Computed values

Compound, System, Functional, Remark, Result
a free-standing (001) film of 6 cation layers cut from tetragonal (P42/nmc) Hf0.5Zr0.5O2, "indexed on a 3.6 × 3.6 × 5.2 Å cell, Hf and Zr in alternate planes, with 2 × (O replaced by 2 F) on each face per 26 Å² cell", r2SCAN+rVV10, not checked against measurements; it may have no barrier to the lower form; only metastable, "surface energy (mean of both faces, relative to the crystal and free HF and H2O at 0 K) -0.9 J/m2; total energy referenced to the monoclinic (P21/c) bulk crystal and isolated HF and H2O at T = 0 K -140.3 meV per cation; energy relative to the most stable structure found for this film 110 meV per cation"
a free-standing (100) film of 4 cation layers cut from antipolar orthorhombic (Pbca) ZrO2, "indexed on a 10.1 × 5.3 × 5.1 Å cell, bare", PBEsol on r2SCAN+rVV10 geometries, not checked against measurements; it may have no barrier to the lower form; only metastable, surface energy (mean of both faces) 1.7 J/m2; E − E(bulk monoclinic P21/c) 758.8 meV per cation; vacuum-level difference ΔE_vac between the two sides (absolute value) 0.00 eV